First-principles data

DFT-PBEsol gives MgLa₅ (P4/mmm, #123) a shear modulus of 18 GPa and a Young's modulus of 44 GPa.
r2SCAN+rVV10 gives TiCu₂Se₃ (C222, #21) a shear modulus of 17 GPa and a Young's modulus of 43 GPa.
DFT (r2SCAN) predicts that VBeSi (P63/mmc) has a shear modulus of 107 GPa and a Young's modulus of 262 GPa.
r2SCAN+U predicts that Pt₂PdMnO₆ (P2/m, #10) has a shear modulus of 74 GPa and a Young's modulus of 198 GPa.
r2SCAN+U predicts that Ni₃GeO₆ (R3, #146) has a shear modulus of 109 GPa and a Young's modulus of 279 GPa.
DFT (r2SCAN) predicts that TaC (tantalum monocarbide) (P6₃/mmc, #194) has a shear modulus of 192 GPa and a Young's modulus of 485 GPa. Experiment gives TaC (B1, Fm-3m) a shear modulus of 220 GPa (300 K). Experiment gives TaC (Fm-3m) a Young's modulus of 550 GPa.
r2SCAN+rVV10 gives HfGeTe (P4/nmm, #129) a shear modulus of 66 GPa and a Young's modulus of 163 GPa.
DFT (r2SCAN) gives W₃B₄ (P-4m2, #115) a shear modulus of 182 GPa and a Young's modulus of 465 GPa.
DFT (r2SCAN) predicts that MoTiKRbN₄ (Pca2₁, #29) has a shear modulus of 33 GPa and a Young's modulus of 84 GPa.
DFT (r2SCAN) predicts that Ti₆LiC₅O₂ (R-3m, #166) has a shear modulus of 144 GPa and a Young's modulus of 352 GPa.
r2SCAN+rVV10 gives (NH4)2K10LiZn6RhF28 (P1) a shear modulus of 25 GPa and a Young's modulus of 66 GPa.
DFT (r2SCAN) gives BaBC₇ (Amm2, #38) a shear modulus of 75 GPa and a Young's modulus of 188 GPa.
DFT (r2SCAN) gives Ti₄O₇ (tetratitanium heptaoxide) (C2/m, #12) a shear modulus of 83 GPa and a Young's modulus of 218 GPa.
DFT (r2SCAN) predicts that Mg2CdV2O8 (Cmce) has a shear modulus of 58 GPa and a Young's modulus of 148 GPa.
r2SCAN+rVV10 gives SnIn₂ZnP₄ (I-42m, #121) a shear modulus of 38 GPa and a Young's modulus of 97 GPa.
DFT-PBEsol gives CoMnP₈ (C2/c, #15) a shear modulus of 113 GPa and a Young's modulus of 272 GPa.
DFT-PBEsol predicts that Nb₃C₂Se (P6₃/mmc, #194) has a shear modulus of 154 GPa and a Young's modulus of 382 GPa.
DFT (r2SCAN) predicts that BaSbTe₃ (P2₁/c, #14) has a shear modulus of 10 GPa and a Young's modulus of 27 GPa.
r2SCAN+rVV10 predicts that GaAlTe5 (Cm) has a shear modulus of 14 GPa and a Young's modulus of 34 GPa.
DFT (r2SCAN) gives MgCo₂O₄ (magnesium cobaltite) (Pnma, #62) a shear modulus of 122 GPa and a Young's modulus of 312 GPa.
r2SCAN+U predicts that NiCs₂O₄ (Pnma, #62) has a shear modulus of 12 GPa and a Young's modulus of 32 GPa.
r2SCAN+U gives CoAlB₂O₆ (P2/c, #13) a shear modulus of 157 GPa and a Young's modulus of 385 GPa.
DFT (r2SCAN) predicts that Cs4Te3S3 (P1) has a shear modulus of 7 GPa and a Young's modulus of 18 GPa.
r2SCAN+rVV10 predicts that CdCu₂P₈ (P1, #1) has a shear modulus of 41 GPa and a Young's modulus of 105 GPa.